DFT results

ZrTiGeSi3 (space group C2) was studied in DFT (PBEsol), where its volume equals 15.5 Å³/atom.
B2 TiCo was studied in MS1, where its density of states within about 0.4 eV of the Fermi level equals 0.597 states/eV per atom, its spin polarisation near the Fermi level equals 53.83 % and its largest spin moment on one atom equals 1.370 μB.
A neutral interstitial H atom in CaYPd<sub>6</sub> (space group P-6m2, No. 187) (24-site supercell, all Δμ = 0 relative to the elemental phases) was studied in r2SCAN meta-GGA, where its defect formation energy equals -0.62 eV.
Within r2SCAN meta-GGA, a 2D form of InAlS<sub>3</sub> is found to have an electron affinity of 4.47 eV.
The (010) face of KMnF<sub>4</sub> (potassium tetrafluoromanganate(III)) (space group P2<sub>1</sub>/c, No. 14) (slab thickness = 7.7 Å) was studied in BEEF-vdW, where its net moment equals 0.67 μB/atom.
A neutral Cd-on-Pb antisite in PbCdOCl2 (space group P21/c) (40-atom cell, from the pure elements) was studied in r2SCAN+rVV10 (remark: doubtful: it includes the strain energy of another functional's geometry), where its defect formation energy equals 1.25 eV.
Within HSE06@PBE, the (11-20) face of 2H-gallium(III) phosphide (slab thickness = 7.7 Å) is found to have an electron affinity of 3.51 eV. In the lab, GaP (F-43m) shows an electron affinity of 4 eV (300 K).
Within r2SCAN meta-GGA, Pt replacing Fe (next to 3 Fe and 5 Si) in Fe<sub>11</sub>Si<sub>5</sub> (space group Pm-3m, No. 221) (1 out of 22) is found to have a substitution energy of -0.71 eV.
A neutral O vacancy (site 3 of 6) in MgZnSn<sub>3</sub>O<sub>8</sub> (space group Cm, No. 8) (supercell of 26 atoms) was studied in r2SCAN meta-GGA, where its calculated widest gap near the Fermi level equals 1.889 eV and its calculated gap between filled and empty levels equals 1.889 eV.
Within HSEsol, the (100) face of NaAgF<sub>2</sub> (space group C2/m, No. 12) (slab thickness = 10.9 Å) is found to have a calculated band gap of 3.60 eV.
Si replacing Sn in SnS<sub>2</sub> (tin(IV) sulfide) (space group Fd-3m, No. 227) (25% Si doping) was studied in HSE06 hybrid DFT, where its lattice constant a equals 10.22 Å, its mean distance from the doped site to its 6 nearest neighbours equals 2.339 Å and its change in volume per atom equals -5.967 %.
S replacing As (site 2 of 3) in CuSn<sub>2</sub>As<sub>3</sub> (space group Cc, No. 9) (1 out of 18) was studied in r2SCAN meta-GGA, where its substitution energy equals 0.24 eV.
The (100) face of LaIrSn<sub>3</sub> (space group I4mm, No. 107) (slab thickness = 9.5 Å) was studied in HSE06 hybrid DFT, where its work function equals 4.17 eV.
Within HSE06 hybrid DFT, S substituting for O in Sr3NiPbO6 (space group R-3c) (1 in 24) is found to have a calculated widest gap near the Fermi level of 1.974 eV, a calculated gap between filled and empty levels of 1.974 eV, a net spin moment of the cell of 8 μB and a largest spin moment on one atom of 1.705 μB.
A neutral Ge vacancy in GeSiO<sub>4</sub> (space group P2<sub>1</sub>/c, No. 14) (supercell of 36 atoms) was studied in WC (remark: doubtful: the moment doesn't fit the electron count, so bands are partly filled on this k-mesh), where its net spin moment of the cell equals 3.734 μB and its largest spin moment on one atom equals 0.360 μB.
The (001) face of TaPt<sub>2</sub> (space group I4/mmm, No. 139) (slab thickness = 8.4 Å) was studied in HSEsol, where its density of states within about 0.2 eV of the Fermi level equals 0.659 states/eV per atom.